First-principles data

[Boltzmann transport at a constant relaxation time (r²SCAN's bands fitted to HSE06's, with spin-orbit coupling)] tungsten disilicide (Cccm, no. 66): intrinsic (undoped) thermoelectric power at 600 K = -15 uV/K, conductivity effective mass at an electron concentration of 10²⁰ cm⁻³ and 600 K = 0.25 m_0, thermopower at 600 K for electron doping of 10²⁰ cm⁻³ within the constant scattering time approximation = -36 uV/K, hole m*_cond at p = 10²⁰ cm⁻³ and 600 K = 0.43 m_0, CRTA Seebeck coefficient α at a p-type carrier density of 10²⁰ cm⁻³ and 600 K = 9 uV/K, Nv*K* for electrons (n = 10²⁰ cm⁻³, T = 600 K) = 1.8